monoclinic (P21/c) ZrO2 with Eu on 6.25% of the cation sites and compensating vacancies on 1.56% of the O sites (stress-free, one quasi-random Zr30Eu2O63 cell) was studied in r²SCAN+rVV10, where its ECN of Eu equals 6.8, its mean bond length of europium atoms equals 2.308 Å, its ECN of Zr equals 6.6, its mean bond length of zirconium atoms equals 2.139 Å, its ECN of O equals 3.4 and its mean bond length of oxygen atoms equals 2.146 Å.